vapor-phase BCl₃ addition to MoO₂Br₂ producing MoO(BCl₂O)Br₂Cl was studied in ωB97X-D3(BJ), where its ΔS of reaction at 1 bar and 298 K equals -161.2 J/(mol K) and its ΔZPE_rxn equals 4.4 kJ mol⁻¹. the OH/ScSi(010) adlayer (Sc/Si-terminated substrate, cell axes c < a < b) (periodic surface cell of 1.16 square nanometres) was studied in RPBE//rev-vdW-DF2 (remark: not checked against measurements; the surface itself rearranges), where its mean formation energy per adsorbate at 6.9 per nm², against H₂O(g) and H₂(g) equals -1.25 eV, its mean formation energy per adsorbate at 8.6 per nm², against H₂O(g) and H₂(g) equals -1.21 eV, its mean formation energy per adsorbate at 10.3 per nm², against H₂O(g) and H₂(g) equals -1.17 eV, its mean formation energy per adsorbate at 12.0 per nm², against H₂O(g) and H₂(g) equals -1.07 eV and its mean formation energy per adsorbate at 13.8 per nm², against H₂O(g) and H₂(g) equals -0.99 eV. gaseous IrClBr3 (name: tribromochloroiridium) was studied in ωB97X-D3(BJ) (remark: a ground state's spin is unsure), where its lowest Hirshfeld spin population among the bromine atoms equals 0.05 and its highest Br Hirshfeld spin population equals 0.15. An ordered alloy with In substituting for 1 of 2 Ga atoms in gallium mononitride [P6₃mc, hexagonal] (WZ structure, P3m1 GaInN₂ cell, charge state q = 0, In substituted on whole (0001) planes, tension ∥ [0001], other σ_ij = 0) was studied in RPBE, where its Cauchy stress at 13.8% tensile strain equals 22.5 GPa, its Cauchy stress at 15% tensile strain equals 22.4 GPa, its Cauchy stress at 15.6% tensile strain equals 21.8 GPa, its Cauchy stress at 16.2% tensile strain equals 21.2 GPa and its Cauchy stress at 17.5% tensile strain equals 19.5 GPa. Within optB88-vdW//rev-vdW-DF2, the reaction CHNH* → CNH* + H* on Si-terminated HfSi(210) (axes b < c < a) (remark: the same calculation in rev-vdW-DF2 missed its lab check) is found to have a reaction barrier measured from the adsorbed reactant of 0.90 eV. A Ga atom (bonded to 3 As at 2.43 to 2.46 Å; 0.0 Å from the defect's centre; 1.3 Å into the In0.5Ga0.5As from the interface) at a Ga dangling bond (backed by three As) (charge +1; 1.3 Å into the In0.5Ga0.5As from the interface) in a stack of Al₂O₃/In₀.₅Ga₀.₅As(110) was studied in r2SCAN ΔSCF on HSE06 geometries (remark: atoms' shifts narrowly missed their lab check; one small model of the interface; the alloy is an ordered stand-in), where its shift in the gallium 2p core-electron binding energy from its mean inside the pristine In₀.₅Ga₀.₅As equals 0.63 eV. Within rev-vdW-DF2, CHCCC* dissociation into CHC* and C2* on Mo(110) (remark: this method missed its lab check) is found to have a reaction barrier measured from the adsorbed reactant of 0.56 eV. NH₂/anatase-TiO₂(101), clean surface (undissociated, 0.86 molecules/nm²) was studied in ωB97M-V//r2SCAN+rVV10 (remark: not checked against measurements), where its electronic adsorption energy ΔE_ads, exothermic negative equals -1.07 eV. Within r2SCAN + harmonic transition-state theory, missing O atom near the interface of an Al₂SiO₅ film on GaN(0001) (5.0 Å into the amorphous Al2SiO5 from interface 1, the Ga face, (0001), of GaN against Al2SiO5, total charge +1, reaction: H in the O vacancy → the vacancy + H on a nearby anion) (remark: one path at one site in one model; only H's modes are counted, with one too many at the saddle; no tunnelling; not checked against measurements) is found to have a forward-rate isotope ratio, H over D, at T = 125 °C of 0.6 and a forward-rate isotope ratio, H over D, at T = 400 °C of 0.8. Within ωB97X-D3(BJ), gaseous Mo(allyl)(CO)⁻ (triplet, anion of: (allyl)(carbonyl)molybdenum) (remark: a ground state's spin is unsure) is found to have a Hirshfeld atomic charge of Mo of -0.06 e, a net Hirshfeld charge on the allyl ligand of -0.50 e, a Hirshfeld partial charge on the carbonyl (CO) ligand of -0.43 e, a Hirshfeld spin density on Mo of 1.86, a Hirshfeld spin population on the allyl ligand of 0.14 and an unpaired spin population on the carbon monoxide ligand from Hirshfeld analysis of 0.00. Within PBEsol + Boltzmann transport with a constant mean free path, Ir4Si5 [P21/m] (r2SCAN structure, axes b < a < c) (remark: the same calculation in r2SCAN missed its lab check; so anisotropic that a polycrystal's value can lie far from the mean) is found to have a direction-averaged ordinary low-field Hall coefficient R_H at 295 K (negative for electrons) of -3.46 ×10⁻¹⁰ m³/C. Within LAK, Nb₄NiSi [P4/mcc, tetragonal] (DFT-r2SCAN optimised crystal structure) is found to have a Sharvin conductance per unit area through the (001) plane of 0.572 ×10¹⁵ S/m², a Sharvin conductance per unit area through the (100) plane of 0.354 ×10¹⁵ S/m², a Sharvin conductance per unit area through the (110) plane of 0.358 ×10¹⁵ S/m², a Sharvin conductance per unit area through the (101) plane of 0.501 ×10¹⁵ S/m² and a Sharvin conductance per unit area through the (111) plane of 0.467 ×10¹⁵ S/m². An O atom (bonded to 3 In and 1 Ga; 2.94 Å from the defect) at an O vacancy holding two H (charge +2; as one H on metal and a hydroxyl; the missing O was bonded to 2 In, 1 Ga and 1 Zn; nearest metals In at 1.6 Å, Ga at 2.4 Å, In at 2.5 Å, Zn at 2.8 Å and In at 3.7 Å) in amorphous 4:1:1 indium-gallium-zinc oxide was studied in r2SCAN meta-GGA (remark: such values missed their lab check; a learned potential made the glass), where its ¹⁷O quadrupolar coupling constant C_Q equals 3.61 MHz and its asymmetry parameter η of the electric field gradient tensor equals 0.50. the gas-phase reaction HfF4(SMe2) → HfF4 + Me2S was studied in PBE0-D3(BJ) (remark: not checked against measurements), where its enthalpy of bond dissociation at 298 K equals 71.9 kJ mol⁻¹ and its reaction entropy ΔS_r (298 K, 1 bar) equals 142 J/(mol K). A surface O atom (bonded to 2 Si; 2.7 Å below the surface's top heavy atom; one of 16 alike) of (101)-oriented α-cristobalite SiO₂ with 4.9 × 10¹⁴ surface OCH₃ groups/cm² was studied in PBEsol ΔSCF on r2SCAN+rVV10 geometries (remark: its lab check passed, but had no case like this), where its O 1s ionization potential (IP, relative to vacuum, aligned to one experimental line) equals 537.01 eV and its XPS chemical shift of O 1s from the substrate component equals 0.15 eV. Within transition-state theory on optB88-vdW//r2SCAN+rVV10, the reaction Zr(NMe2)4 → C8H23N4Zr* + H* (by C-H scission, on the surface's metal atoms; Zr(NMe2)4 = tetrakis(dimethylamido)zirconium) on bare TiN(100) (1.16 nm² cell, gas at 10 Pa) (remark: r2SCAN+rVV10 missed its lab check on sticking probabilities; crowded by its periodic images) is found to have an activation energy of the reaction from the adsorbed state, from the local Arrhenius slope at 250 °C of 0.82 eV, a log10(k/s⁻¹) from the adsorbed state at 250 °C of 4.4, a log10 of the reverse rate constant in s⁻¹ at 250 °C of 5.9 and a base-10 logarithm of the reactive sticking coefficient, 250 °C of 0.0. Within ωB97M-V/SMD//B3LYP-D4, the aqueous cleavage of the Zn-O bond of Zn(OH)(H2O)2-OZn(OH)(H2O)2 (a cluster model of an oxide of In, Ga, Zn or Sn, such as IGZO or ITO) by Cl⁻ (with 3 extra explicit water molecules and 1 M etchant, route where the new group first attaches to the metal) (remark: this method missed its lab check; includes the metal's uptake of water; the metal may hold too few waters; forms with a further bridge, which can be much lower, were left out) is found to have a reactant complex (RC) electronic energy relative to infinitely separated reactants of -73.9 kJ mol⁻¹, an electronic energy change from the separated reactants to the first transition state (forming the Zn-Cl bond) of -65.5 kJ mol⁻¹, an electronic energy, with respect to the isolated reactants, of the intermediate with the bond unbroken and a new group other than H2O bound to the metal centre of -94.8 kJ mol⁻¹, an E_elec(TS2, Zn–O breaking and H transfer) − E_elec(separated reactants) of -57.0 kJ mol⁻¹ and an electronic energy of the exit-channel complex relative to the separated-reactant asymptote of -86.4 kJ mol⁻¹. A freestanding [001]-oriented nanowire, 0.48 nm in diameter, of titanium monosilicide [Pnma, orthorhombic] (wire stoichiometry Ti₃Si₃, 6 atoms in the 1D unit cell, temperature 300 K, axial current flow) was studied in RPBE on rescaled r2SCAN geometries (remark: not checked against measurements; partly reconstructed from the ideal cut; functionals differ widely on its moments; very sensitive to the Fermi level), where its ballistic conductance G with a rigid -0.2 eV shift of the Fermi level equals 1.65 G₀, its ballistic conductance G with a rigid -0.1 eV shift of the Fermi level equals 1.27 G₀, its ballistic conductance G with a rigid +0.1 eV shift of the Fermi level equals 1.79 G₀ and its ballistic conductance G with a rigid +0.2 eV shift of the Fermi level equals 1.91 G₀. Within transition-state theory with Eckart tunneling on ωB97M-V//ωB97X-D3(BJ), the insertion channel of the gas-phase SiF₂ + SiCl₄ reaction leading to SiCl₃SiClF₂ (remark: this method missed its lab check on rates; may be far slower at low pressure) is found to have a log10 k at 100 °C (high-pressure limit, k in cm³ molecule⁻¹ s⁻¹) of -25.4, a log10 k at 200 °C (high-pressure limit, k in cm³ molecule⁻¹ s⁻¹) of -23.1, a log10 k at 300 °C (high-pressure limit, k in cm³ molecule⁻¹ s⁻¹) of -21.5 and a log10 k at 400 °C (high-pressure limit, k in cm³ molecule⁻¹ s⁻¹) of -20.4. Within r2SCAN meta-GGA, nickel monosilicide [Pnma, orthorhombic] is found to have a formation enthalpy of -0.48 eV/atom. As measured, it has a formation enthalpy of -89.6 kJ/mol, or -0.464 eV/atom (298 K). Ge dangling bond back-bonded to two Ge and one O near the HfO₂/Ge(001) interface (0.4 Å into the Ge from interface 2, the lower (001) face of Ge against HfO2, total charge 0, reaction: Ge• + H2 → Ge-H + H) was studied in r2SCAN meta-GGA (remark: one path at one site in one model; the released atom ends up bonded, not free; more than one step, with one saddle converged; not checked against measurements), where its apparent activation energy relative to the separated neutral dangling bond and gas-phase H₂ equals 0.81 eV. Within PBE0-D3(BJ), the gas-phase reaction La(OiPr)3 → La(OiPr)2 + OiPr (remark: not checked against measurements) is found to have an enthalpy of bond dissociation at 298 K of 434.3 kJ mol⁻¹ and a reaction entropy ΔS_r (298 K, 1 bar) of 173 J/(mol K). Within ωB97M-V//ωB97X-D3(BJ), gaseous SiH(NH2) (name: amidohydridosilicon) is found to have a Si 3p component of the MO emptied upon vertical ionization of 51 %, a Si 3s component of the MO emptied upon vertical ionization of 28 %, a H 1s component of the MO emptied upon vertical ionization of 16 % and an RMS radius of the vertically ionized orbital of 1.6 Å. Within r2SCAN+rVV10, wurtzite-structure Al₀.₇₅Sc₀.₂₅N with 33.3% of its cation sites occupied by Ga (zero pressure, one Al₂₀Ga₁₆Sc₁₂N₄₈ SQS) (remark: this method missed its lab check) is found to have a k_t^2 of 10.7 %.